Computed values

PbMn<sub>2</sub>O<sub>6</sub> in P-31m / DFT-PBEsol (remark: not the ground state) / minimum optical phonon frequency ω<sub>min</sub> at the Γ point (imaginary modes negative) 116.1 cm^-1
PtCu5 in P2/m / MEAM (force field) / incompressibility 155 GPa
BeCdHg<sub>3</sub>S<sub>5</sub> in P1 / SevenNet-0 (machine-learned potential) / Hill shear modulus 18.24 GPa / Hill Young's modulus E<sub>H</sub> 49.09 GPa / max. Γ phonon freq. (computed cell) 484.7 cm^-1 / energy relative to the composition-weighted average of BeCd<sub>4</sub>S<sub>5</sub> and BeHg<sub>4</sub>S<sub>5</sub> in their I-4 forms 4.722 meV per atom / ν<sub>H</sub> 0.346 / speed of sound (longitudinal, polycrystalline) 3.535 km s⁻¹
Pb4SnS4Se in C2/m, neutral Sn-on-Pb antisite (next to 6 S), 30-atom cell / DFT-HSE06 (remark: doubtful: the cells may differ in a second way, such as a distortion that only some of them made, so their differences needn't come from the stated change) / theoretical maximum gap around the Fermi energy 0.667 eV / theoretical HOMO-LUMO gap 0.667 eV
KTlCu<sub>2</sub>Cl<sub>4</sub> in I222 / DFT-r2SCAN / V/N 26 Å^3/atom
Au7Cd2Ag in Cm / vdW-DF / density of states within about 0.4 eV of the Fermi energy 0.277 states/eV per atom
gamma-GaSe in R3m, Ru substituting for Ga (site 2 of 2), 1 in 14 / rVV10 / total magnetic moment per cell 1 Bohr magnetons / maximum spin magnetic moment on a single atom 0.548 Bohr magnetons
Sr<sub>3</sub>AuSn<sub>3</sub> in P-1, neutral strontium monovacancy (7-fold site), 28-atom cell, chemical potentials of the pure elements / r2SCAN+D3(BJ) / ΔE<sub>f</sub> 3.0 eV
CoPt<sub>3</sub> in P4/mmm, (110) facet, 5.8-Å-thick slab / DFT-r2SCAN / total magnetic moment per atom 0.8 Bohr magnetons per atom
ZrOTe in P4/nmm, sheet, 1 layer / DFT (LDA) (remark: doubtful: it includes the strain energy of another functional's geometry) / E<sub>f</sub> -2.3 eV atom⁻¹
ScAuO<sub>3</sub> in Cmmm, neutral scandium antisite on the gold site (site 1 of 2), 30-atom cell, chemical potentials of the pure elements / vdW-DF2 (remark: doubtful: it includes the strain energy of another functional's geometry) / ΔE<sub>f</sub> -9.5 eV
Sr<sub>2</sub>PbSnO in P4/mmm / DFT-PBEsol / Debye characteristic temperature from elastic data 232.1 K
Ga<sub>4</sub>AlAsSb<sub>4</sub> in R3m / LAK / density of states within about 0.4 eV of the Fermi energy 0.036 states/eV per atom
Ca<sub>3</sub>Ga<sub>4</sub>Al<sub>2</sub> in C2/m, neutral carbon interstitial defect, 27-atom cell, chemical potentials of the pure elements / DFT (LDA) (remark: doubtful: it includes the strain energy of another functional's geometry) / ΔE<sub>f</sub> 1.8 eV
TiCoGe in P6<sub>3</sub>mc, (10-10) facet, 10.3-Å-thick slab / DFT-PBEsol / work function φ 4.8 eV
PdPt<sub>2</sub>NiGe<sub>2</sub> in P3m1, iridium-on-platinum substitution (next to 4 Ge, 3 Pd and 3 Pt), 1 of 12 replaced / DFT-HSE06 / ΔE<sub>sub</sub> 0.5 eV
MgPtIn, (110) film, about 11 Å thick / TM / density of states within about 0.2 eV of the Fermi energy 0.497 states/eV per atom
ordered Sn<sub>0.25</sub>Ge<sub>0.3125</sub>Si<sub>0.4375</sub> in P3m1, carbon-on-silicon substitution (site 5 of 7), 1 of 21 replaced / DFT-PBEsol / theoretical HOMO-LUMO gap 0.000 eV
MnS<sub>2</sub>O<sub>6</sub>F<sub>2</sub> in P-3 / mTASK / maximum spin magnetic moment on a single atom 4.730 Bohr magnetons
FeSi<sub>2</sub> in P4/mmm, beryllium-on-iron substitution, 1 of 8 replaced / r2SCAN+rVV10 / density of states within about 0.4 eV of the Fermi energy 0.366 states/eV per atom
TaW<sub>7</sub> in P4/mmm, lead-on-tantalum substitution, 1 of 4 replaced / PET-OMAD-S (machine-learned potential) / ΔE<sub>sub</sub> 3.9 eV
Ag<sub>3</sub>BiSe<sub>4</sub> in I-42m, sodium-on-silver substitution (site 1 of 2), 1 of 12 replaced / DFT-PBEsol / density of states within about 0.4 eV of the Fermi energy 0.579 states/eV per atom
Ba<sub>3</sub>In<sub>2</sub>O<sub>4</sub>S<sub>2</sub> in I4/mmm, (101) facet, 8.4-Å-thick slab / DFT-PBEsol / surface energy 0.7 J/m2
Ti2NbCN2 in I4/mmm, neutral C interstitial, 30-atom cell / DFT-HSE06 / density of states within about 0.4 eV of the Fermi energy 0.270 states/eV per atom